Within G0W0@ωB97X-D3(BJ)//ωB97X-D3(BJ), gaseous TiCl2(OEt) (name: dichloro(ethoxo)titanium) (remark: not checked against measurements) is found to have a BE of occupied level 1 (levels counted from the highest, degeneracies grouped) of 8.7 eV, a BE of occupied level 2 (levels counted from the highest, degeneracies grouped) of 11.2 eV, a BE of occupied level 3 (levels counted from the highest, degeneracies grouped) of 11.8 eV, a BE of occupied level 4 (levels counted from the highest, degeneracies grouped) of 11.9 eV, a BE of occupied level 5 (levels counted from the highest, degeneracies grouped) of 11.9 eV and a BE of occupied level 6 (levels counted from the highest, degeneracies grouped) of 12.0 eV.
Within G0W0@ωB97X-D3(BJ)//ωB97X-D3(BJ), gaseous SiMe2(NCO) (name: (isocyanato)dimethylsilicon) (remark: not checked against measurements) is found to have a BE of occupied level 1 (levels counted from the highest, degeneracies grouped) of 8.0 eV, a BE of occupied level 2 (levels counted from the highest, degeneracies grouped) of 10.8 eV, a BE of occupied level 3 (levels counted from the highest, degeneracies grouped) of 11.5 eV, a BE of occupied level 4 (levels counted from the highest, degeneracies grouped) of 11.8 eV, a BE of occupied level 5 (levels counted from the highest, degeneracies grouped) of 12.2 eV and a BE of occupied level 6 (levels counted from the highest, degeneracies grouped) of 13.6 eV.
gaseous Nb(SH)2 (name: bis(sulfanyl)niobium) was studied in G0W0@ωB97X-D3(BJ)//ωB97X-D3(BJ) (remark: not checked against measurements), where its BE of occupied level 1 (levels counted from the highest, degeneracies grouped) equals 7.8 eV, its BE of occupied level 2 (levels counted from the highest, degeneracies grouped) equals 7.9 eV, its BE of occupied level 3 (levels counted from the highest, degeneracies grouped) equals 8.0 eV, its BE of occupied level 4 (levels counted from the highest, degeneracies grouped) equals 9.9 eV, its BE of occupied level 5 (levels counted from the highest, degeneracies grouped) equals 9.9 eV and its BE of occupied level 6 (levels counted from the highest, degeneracies grouped) equals 10.2 eV.
Within G0W0@ωB97X-D3(BJ)//ωB97X-D3(BJ), gaseous V(vinyl)4 (name: tetravinylvanadium) (remark: not checked against measurements) is found to have a BE of occupied level 1 (levels counted from the highest, degeneracies grouped) of 8.0 eV, a BE of occupied level 2 (levels counted from the highest, degeneracies grouped) of 9.6 eV, a BE of occupied level 3 (levels counted from the highest, degeneracies grouped) of 9.6 eV, a BE of occupied level 4 (levels counted from the highest, degeneracies grouped) of 10.0 eV, a BE of occupied level 5 (levels counted from the highest, degeneracies grouped) of 10.2 eV and a BE of occupied level 6 (levels counted from the highest, degeneracies grouped) of 10.2 eV.
gaseous AgCl(PH3) (name: chloro(phosphine)silver) was studied in G0W0@ωB97X-D3(BJ)//ωB97X-D3(BJ) (remark: not checked against measurements), where its BE of occupied level 1 (levels counted from the highest, degeneracies grouped) equals 9.5 eV, its BE of occupied level 2 (levels counted from the highest, degeneracies grouped) equals 9.9 eV, its BE of occupied level 3 (levels counted from the highest, degeneracies grouped) equals 11.4 eV, its BE of occupied level 4 (levels counted from the highest, degeneracies grouped) equals 12.5 eV, its BE of occupied level 5 (levels counted from the highest, degeneracies grouped) equals 12.8 eV and its BE of occupied level 6 (levels counted from the highest, degeneracies grouped) equals 14.6 eV.
Within G0W0@ωB97X-D3(BJ)//ωB97X-D3(BJ), gaseous AlMe (name: methylaluminium) is found to have a BE of occupied level 1 (levels counted from the highest, degeneracies grouped) of 7.9 eV.
gaseous GaF2(NH2) (name: amidodifluorogallium) was studied in G0W0@ωB97X-D3(BJ)//ωB97X-D3(BJ), where its BE of occupied level 1 (levels counted from the highest, degeneracies grouped) equals 11.0 eV.
gaseous MeSH (name: methanethiol) was studied in G0W0@ωB97X-D3(BJ)//ωB97X-D3(BJ), where its BE of occupied level 1 (levels counted from the highest, degeneracies grouped) equals 9.5 eV, its BE of occupied level 2 (levels counted from the highest, degeneracies grouped) equals 12.2 eV, its BE of occupied level 3 (levels counted from the highest, degeneracies grouped) equals 13.9 eV, its BE of occupied level 4 (levels counted from the highest, degeneracies grouped) equals 15.3 eV and its BE of occupied level 5 (levels counted from the highest, degeneracies grouped) equals 15.7 eV.